Cl$_{2}$ on the bare AlN(10$\bar{1}$0) surface (non-dissociative adsorption, θ = 1.08 nm⁻²) was studied in r2SCAN+rVV10 (remark: at best metastable, as a reacted form is lower in r2SCAN+rVV10), where its shortest Cl_ads–Al_surf bond distance equals 2.23 Å and its maximum adsorption-induced Cl–Cl bond length change equals 0.254 Å.

chlorine atom adsorbed on Al/Ni-terminated NiAl (110) at a C$_{2}$H$_{5}$ precoverage of 5.3 per nm² (0.94 nm² of surface per periodic cell) was studied in rev-vdW-DF2 (remark: the layer rearranges into a lower form than its reference), where its smallest bond length between Cl of the adsorbate and Al of the surface equals 2.38 Å and its smallest bond length between Cl of the adsorbate and Ni of the surface equals 2.42 Å.